Calculated properties

| Crystal | Space group | System | Method | Remark | Classical barrier for hole capture at charge state +1 (configuration-coordinate diagram) [eV] | Marcus barrier for valence-band hole capture by the +1 charge state [eV] |
|---|---|---|---|---|---|---|
| ordered Hf0.5Zr0.5O2 | Pc | Sc atom occupying a Hf lattice site paired with an O vacancy, O site, CN = 2 Hf + 1 Zr, ⟨d⟩ = 2.11 Å, M = 1 μB (q = +2) and 0 μB (q = +1) | DD-r²SCAN | the host also self-traps holes; from an extrapolated curve; such barriers missed their lab check, and real ones can be far lower | 0.04 | 0.04 |